{"compound": "AgNpBr6", "space_group": "C2/m", "method": "r2SCAN+rVV10", "centroid of the occupied Br 4p PDOS (E_VBM = 0) [eV]": -1.99}
{"compound": "Cs2Zn3SiAs4", "space_group": "C222", "method": "r2SCAN+rVV10", "centroid of the occupied As 4s PDOS (E_VBM = 0) [eV]": -10.36, "4p-projected electron count per As site in the occupied bands": 4.3, "centroid of the occupied As 4p PDOS (E_VBM = 0) [eV]": -2.48}
{"compound": "LiCuPa2Se6", "space_group": "P1", "method": "r2SCAN+rVV10", "centroid of the occupied Se 4p PDOS (E_VBM = 0) [eV]": -1.99}
{"compound": "CsTlCu2I4", "space_group": "I222", "method": "r2SCAN+rVV10", "centroid of the occupied Cu 3d PDOS (E_VBM = 0) [eV]": -1.07, "5p-projected electron count per I site in the occupied bands": 5.4, "centroid of the occupied I 5p PDOS (E_VBM = 0) [eV]": -2.09}
{"compound": "ordered InBr0.2Cl0.8", "space_group": "I4/m", "method": "r2SCAN+rVV10", "centroid of the occupied Cl 3p PDOS (E_VBM = 0) [eV]": -3.84}
{"compound": "Rb2US2Cl4", "space_group": "C2/m", "method": "r2SCAN+rVV10", "centroid of the occupied S 3p PDOS (E_VBM = 0) [eV]": -0.83, "3p-projected electron count per Cl site in the occupied bands": 5.4, "centroid of the occupied Cl 3p PDOS (E_VBM = 0) [eV]": -2.37}
{"compound": "NiGa2S4", "space_group": "C2", "method": "DFT-r2SCAN", "centroid of the occupied S 3p PDOS (E_VBM = 0) [eV]": -3.06}
{"compound": "K6InS4Cl", "space_group": "P6_3mc", "method": "r2SCAN+rVV10", "centroid of the occupied S 3p PDOS (E_VBM = 0) [eV]": -0.66, "3p-projected electron count per Cl site in the occupied bands": 5.8, "centroid of the occupied Cl 3p PDOS (E_VBM = 0) [eV]": -1.93}
{"compound": "RbCaUCl6", "space_group": "P-31c", "method": "r2SCAN+U", "centroid of the occupied Cl 3p PDOS (E_VBM = 0) [eV]": -4.06}
{"compound": "K2LaBiS4", "space_group": "P2/m", "method": "r2SCAN+rVV10", "centroid of the occupied Bi 6s PDOS (E_VBM = 0) [eV]": -9.40, "6p-projected electron count per Bi site in the occupied bands": 2.1, "3p-projected electron count per S site in the occupied bands": 4.9, "centroid of the occupied S 3p PDOS (E_VBM = 0) [eV]": -1.37}
{"compound": "Tl3Nd2PmSe6", "space_group": "C2/m", "method": "r2SCAN+rVV10", "centroid of the occupied Se 4p PDOS (E_VBM = 0) [eV]": -2.50}
{"compound": "Rb2ZrIBr5", "space_group": "I4mm", "method": "r2SCAN+rVV10", "centroid of the occupied Br 4p PDOS (E_VBM = 0) [eV]": -1.90}
{"compound": "Cs2Li2US4", "space_group": "C2/m", "method": "r2SCAN+rVV10", "centroid of the occupied S 3p PDOS (E_VBM = 0) [eV]": -2.86}
{"compound": "AsSeCl", "space_group": "P2_1/c", "method": "r2SCAN+rVV10", "centroid of the occupied Cl 3p PDOS (E_VBM = 0) [eV]": -3.19}
{"compound": "Cs2CeAg2Te4", "space_group": "C2/m", "method": "r2SCAN+rVV10", "centroid of the occupied Ce 4f PDOS (E_VBM = 0) [eV]": -0.90, "5s-projected electron count per Te site in the occupied bands": 1.8, "centroid of the occupied Te 5s PDOS (E_VBM = 0) [eV]": -10.69, "5p-projected electron count per Te site in the occupied bands": 4.7, "centroid of the occupied Te 5p PDOS (E_VBM = 0) [eV]": -1.99}
{"compound": "KAgCeBr6", "space_group": "P-31c", "method": "r2SCAN+rVV10", "centroid of the occupied Ce 4f PDOS (E_VBM = 0) [eV]": -1.29, "4p-projected electron count per Br site in the occupied bands": 5.4, "centroid of the occupied Br 4p PDOS (E_VBM = 0) [eV]": -1.91}
{"compound": "double perovskite Cs2NaYbCl6", "method": "r2SCAN+rVV10", "centroid of the occupied Cl 3p PDOS (E_VBM = 0) [eV]": -1.07}
{"compound": "K2SnSeS", "space_group": "P21/m", "method": "r2SCAN+rVV10", "centroid of the occupied Se 4p PDOS (E_VBM = 0) [eV]": -1.91, "3p-projected electron count per S site in the occupied bands": 5.1, "centroid of the occupied S 3p PDOS (E_VBM = 0) [eV]": -1.53}
{"compound": "K2SnBr4", "space_group": "P2_12_12", "method": "r2SCAN+rVV10", "centroid of the occupied Br 4p PDOS (E_VBM = 0) [eV]": -2.23}
{"compound": "CsTl2SbBr6", "space_group": "R3", "method": "r2SCAN+rVV10", "centroid of the occupied Sb 5s PDOS (E_VBM = 0) [eV]": -7.48, "5p-projected electron count per Sb site in the occupied bands": 2.1, "4p-projected electron count per Br site in the occupied bands": 5.4, "centroid of the occupied Br 4p PDOS (E_VBM = 0) [eV]": -1.78}
{"compound": "CsZnUS3", "space_group": "Cmcm", "method": "r2SCAN+rVV10", "centroid of the occupied U 5f PDOS (E_VBM = 0) [eV]": -0.60, "3p-projected electron count per S site in the occupied bands": 4.8, "centroid of the occupied S 3p PDOS (E_VBM = 0) [eV]": -4.34}
{"compound": "Ba2SiSe2S2", "space_group": "P2_1/m", "method": "r2SCAN+rVV10", "centroid of the occupied S 3p PDOS (E_VBM = 0) [eV]": -2.15}
{"compound": "CrSnSe2", "space_group": "P1", "method": "DFT-r2SCAN", "centroid of the occupied Se 4p PDOS (E_VBM = 0) [eV]": -3.04}
{"compound": "RbCaCeBr6", "space_group": "P-31c", "method": "r2SCAN+U", "centroid of the occupied Br 4p PDOS (E_VBM = 0) [eV]": -2.27}